Calculations on He trapped at a vacancy of Ti in Ti5Si3 (space group P63/mcm) (the lowest of the inequivalent Ti sites, He next to 8 Ti and 6 Si) with RPBE on rescaled r2SCAN geometries (remark: not checked against measurements) yield an E<sub>b</sub> of interstitial He to the vacancy (no ZPE, E<sub>b</sub> > 0 for attraction) of 0.91 eV and a He–vacancy binding energy (relative to interstitial He, positive for attraction, with r2SCAN ZPE correction) of 0.90 eV.